Computed values

| compound | case | theory | remark | Be 1s core-level shift relative to the perfect crystal [eV] | initial-state Be 1s binding-energy shift with respect to the pristine crystal [eV] | final-state term of the Be 1s CLS (referenced to the defect-free bulk) [eV] |
|---|---|---|---|---|---|---|
| α-BeO | missing O atom, charge +2, atom: Be with 3 O at 1.54 to 1.55 Å, 2.1 Å from the defect | r²SCAN ΔSCF | such values missed their lab check, which had only other elements | 1.81 | 1.57 | 0.24 |